DFT results

AlCoIrTi in Pmmm by PBE → calculated band gap 0.00 eV